First-principles data

FeCuCo2Mn2Ni2 in P4mm | DFT-PBEsol (remark: doubtful: it includes the strain energy of another functional's geometry) | E_mix (ref. FeCoMnNi and CuCoMnNi, both P4mm) -2.983 meV/atom